First-principles data

We ran DFT (r2SCAN) on LiNa2CuO2 (space group I4/mmm, no. 139) and found that its average volume per atom is 13.8 Å³/atom. We ran r2SCAN-L on Nb4VCN4 (space group P-6m2, no. 187) and found that its average volume per atom is 10.6 Å³/atom.